1. gas-phase reaction RuCp(dmpd) + NH3 → RuCp(NH2) + Hdmpd, dmpd: 2,4-dimethylpentadienyl: ωB97M-V//PBE0-D3(BJ) (remark: not checked against measurements; the saddle lies below the separated products; the barrier from the reactants' complex may be much higher) H<sub>TS</sub> − ΣH(separated reactants) at 298 K, one step 108.4 kJ/mol, one-step Gibbs free energy barrier at 298 K and 1 bar relative to the separated reactants 156 kJ/mol, one-step Gibbs free energy barrier at 500 K and 1 bar relative to the separated reactants 189 kJ/mol, one-step Gibbs free energy barrier at 700 K and 1 bar relative to the separated reactants 222 kJ/mol
2. gas-phase reaction Pt(MeCp)Me3 + HF → Pt(MeCp)Me2F + CH4: ωB97M(2)//PBE0-D3(BJ) (remark: not checked against measurements; the barrier from the reactants' complex may be much higher) H<sub>TS</sub> − ΣH(separated reactants) at 298 K, one step 158.1 kJ/mol
3. protonolysis reaction Rh(CH<sub>2</sub>CHCH<sub>2</sub>)<sub>3</sub>(g) + CH<sub>3</sub>OH(g) → Rh(CH<sub>2</sub>CHCH<sub>2</sub>)<sub>2</sub>(CH<sub>3</sub>O)(g) + CH<sub>3</sub>CHCH<sub>2</sub>(g): ωB97M-V//ωB97X-D3(BJ) (remark: this method missed its lab check on activation energies; the saddle lies below the separated products) enthalpy of activation at 298 K (singlet pathway, from separated reactants) 51.7 kJ/mol
4. the gas-phase reaction ZrCp(NMe2)3 + HF → ZrCpF(NMe2)2 + HNMe2: PBE0-D3(BJ) (remark: not checked against measurements; the reactants first form a complex; the barrier from the reactants' complex may be much higher) H<sub>TS</sub> − ΣH(separated reactants) at 298 K, one step -56.9 kJ/mol, entropy of the transition state relative to the separated reactants at 298 K and 1 bar, single step -163 J/(mol K)
5. gas-phase reaction Bi(NEtMe)3 → BiH(NEtMe)2 + MeN=CHMe: ωB97M-V//PBE0-D3(BJ) (remark: not checked against measurements) ΔH^‡(298 K), single step 195.2 kJ/mol, activation Gibbs energy ΔG‡ at 298 K and 1 bar for a single step 195 kJ/mol, activation Gibbs energy ΔG‡ at 500 K and 1 bar for a single step 195 kJ/mol, activation Gibbs energy ΔG‡ at 700 K and 1 bar for a single step 194 kJ/mol
6. the gas-phase silylation WH2Cp2 + SiH4 → WH(SiH3)Cp2 + H2: PBE0-D3(BJ)//ωB97X-D3(BJ) (remark: not checked against measurements) enthalpy of activation at 298 K (singlet pathway, from separated reactants) 180.9 kJ/mol
7. gas-phase reaction SiCl(CH3)3 + SiF(OH)(OSiH3)2 → Si(CH3)3(OSiF(OSiH3)2) + HCl, second reactant: a molecular model of a silanol beside a fluoride; surface modeled: silica: ωB97M-V//ωB97X-D3(BJ) (remark: not checked against measurements) enthalpy of activation at 298 K (singlet pathway, from separated reactants) 101.9 kJ/mol
8. gas-phase reaction AlH2(iPr-amd) → AlH2(CH3) + CH3CH(CH3)NCNCH(CH3)CH3, iPr-amd: N,N'-diisopropylacetamidinate: optB88-vdW//PBE0-D3(BJ) (remark: the same calculation in ωB97M-V missed its lab check on main-group barriers; the saddle lies below the separated products; a bond opens before this saddle, over an unknown barrier) ΔH‡_298 (single step) 222.1 kJ/mol
9. gas-phase reaction Co(iPr-amd)2 + NH3 → Co(NH2)(iPr-amd) + HiPr-amd, iPr-amd: N,N'-diisopropylacetamidinato: ωB97M(2)//PBE0-D3(BJ) (remark: not checked against measurements; the saddle lies below the separated products; the reactants first form a complex; the barrier from the reactants' complex may be much higher) H<sub>TS</sub> − ΣH(separated reactants) at 298 K, one step -7.4 kJ/mol
10. gas-phase reaction Si(NEt2)4 + H2O → Si(NEt2)3(OH) + HNEt2: r2SCAN-D4//PBE0-D3(BJ) (remark: not checked against measurements; the barrier from the reactants' complex may be much higher) H<sub>TS</sub> − ΣH(separated reactants) at 298 K, one step 105.2 kJ/mol
11. gas-phase reaction Al(C2H5)2(hfac) → AlH(C2H5)(hfac) + C2H4, hfac: hexafluoroacetylacetonate: RPBE//PBE0-D3(BJ) (remark: the same calculation in ωB97M-V missed its lab check on main-group barriers) ΔH‡_298 (single step) 193.2 kJ/mol
12. gas-phase oxidative addition Rh(C2H4)Cp + CH4 → RhH(C2H4)(CH3)Cp: PW6B95-D3(BJ)//ωB97X-D3(BJ) (remark: the same calculation in ωB97M-V missed its lab check on activation energies) enthalpy of activation at 298 K (singlet pathway, from separated reactants) 8.1 kJ/mol
13. gas-phase reaction Zr(N(CH3)2)4 + Si(NH2)4 → Zr(NHSi(NH2)3)(N(CH3)2)3 + HN(CH3)2, second reactant: a molecular model of an amino group; surface modeled: silicon nitride: r2SCAN-D4//ωB97X-D3(BJ) (remark: not checked against measurements; another of the model's groups binds in the highest saddle, which may lie too low) enthalpy of activation at 298 K (singlet pathway, from separated reactants) -22.9 kJ/mol
14. gas-phase reaction Be(NMe2)2 → BeH(NMe2) + MeN=CH2: r2SCAN-D4//PBE0-D3(BJ) (remark: not checked against measurements; the saddle lies below the separated products) ΔH^‡(298 K), single step 155.7 kJ/mol
15. gas-phase oxidative addition Pt(CH3)2(cod) + CH3OH → PtH(CH3O)(CH3)2(cod), cod: 1,5-cyclooctadiene: r2SCAN-D4//ωB97X-D3(BJ) (remark: the same calculation in ωB97M-V missed its lab check on activation energies; part of the path wasn't followed, so the barrier may be higher) enthalpy of activation at 298 K (singlet pathway, from separated reactants) 166.1 kJ/mol
16. gas-phase reaction NbO(OtBu)3 → NbO(OH)(OtBu)2 + Me2C=CH2: PBE0-D3(BJ) (remark: not checked against measurements) ΔH^‡(298 K), single step 213.8 kJ/mol, S<sub>TS</sub> − S<sub>reactants</sub> at 298 K and 1 bar, single step 27 J/(mol K)